DFT results

With LDA, we obtain for a (001) slab of RuRh₄ (No. 87) (7.5 Å film) an average DOS within approximately ±0.2 eV of the Fermi level of 1.721 states/eV per atom.
With HSE06, we obtain for Co₅Ga₄Al (No. 123) an average DOS within approximately ±0.2 eV of the Fermi level of 0.252 states/eV per atom.
With GGA-PBEsol, we obtain for a slab cut parallel to the (112̄0) plane of YHf₂N₃ (about 10 Å thick (on the ordered crystal's own axes), with Er for the outermost Y) an average DOS within approximately ±0.2 eV of the Fermi level of 0.737 states/eV per atom and a maximum local spin moment of 2.439 μ_B.
With GGA-PBEsol, we obtain for the (100) surface of Pd2In3 (P4/mbm) (7.3 Å film) an average DOS within approximately ±0.2 eV of the Fermi level of 0.508 states/eV per atom.